Simulation summary

The initial uptake of MoCl5 after the inhibitor 3-hexyne (100 Pa; a layer with a one-molecule gap in each cell wherever it stays) on Mo(110) (bare) versus β-phase Si3N4(0001) terminated by OH at 6.0 per nm² and NH at 6.0 per nm² (precursor at 10 Pa) was studied in transition-state theory on r2SCAN+rVV10 (no better than guessing on published processes) (remark: this method missed its lab check on sticking probabilities; first steps on ideal surfaces, not a film's selectivity; the limits are for a further step that takes 1 s or no time; the slab has a lower form; this approach missed its lab check on selectivity; uptake on Mo(110) may be too high; uptake on hydroxylated Si3N4 may be too high), where its lower end of the estimated range of log10 of the Mo(110) versus hydroxylated Si3N4 uptake-rate ratio at 250 °C equals 0.0 and its upper bound on log₁₀(r_Mo(110)/r_Si3N4) for hydroxylated Si3N4 at 250 °C equals 4.8. Within r2SCAN meta-GGA, an O atom (bonded to 4 Zn; 2.78 Å from the defect) at an O vacancy holding one H (charge -1; as H on metal; the missing O was bonded to 1 In, 1 Ga and 1 Zn; nearest metals Ga at 1.4 Å, In at 1.7 Å, Zn at 2.2 Å, Zn at 3.3 Å and In at 3.5 Å) in amorphous InGaZnO4 (remark: such values missed their lab check; a learned potential made the glass; metals trap two of the electrons, and in HSE06 such forms are almost never as stable as charge +1) is found to have a NQCC C_Q for ¹⁷O of 2.62 MHz and an asymmetry parameter of the nuclear quadrupole interaction of 0.63. the rhodium-rich antiphase boundary in CsCl-type RhAl lying on (1 0 0) with a phase shift of 1/2[1 -1 1] was studied in LAK + Landauer transport (remark: the same calculation in r2SCAN missed its lab check on pure metals' clean boundaries), where its area-specific resistance equals 5.83 fΩ m², its mean electron reflection probability equals 72.5 % and its Landauer G/A equals 0.1244 ×10¹⁵ S/m². the gas-phase reaction PH2(NMe2) → PH + HNMe2 was studied in r2SCAN-D4//PBE0-D3(BJ) (remark: not checked against measurements; the saddle lies below the separated products; the products need a change of spin), where its enthalpy of activation, ΔH‡, at T = 298 K for one step equals 199.3 kJ/mol.